Computed values

gas-phase reaction AlBr3(CO) → AlBr3 + CO by PBE0-D3(BJ) → reactant Al-C distance to the leaving group 2.155 Å, total Wiberg-Mayer bond index to the leaving ligand 0.46, k_rel (relaxed force constant) of the bond undergoing dissociation 68 N/m, Q_Bader(L), L = leaving ligand, reactant geometry -0.05 e, vertical bond dissociation energy, electronic energy only 69 kJ mol⁻¹
gas-phase reaction AlMe2Br → AlMeBr + Me by PBE0-D3(BJ) → reactant Al-C distance to the leaving group 1.942 Å, total Wiberg-Mayer bond index to the leaving ligand 0.83, k_rel (relaxed force constant) of the bond undergoing dissociation 237 N/m, Q_Bader(L), L = leaving ligand, reactant geometry -0.73 e, vertical bond dissociation energy, electronic energy only 380 kJ mol⁻¹